DD-RSH-CAM predicts that Rb₄K₂OTe₂ (space group I4/mmm, no. 139) has a calculated E_gap of 2.97 eV.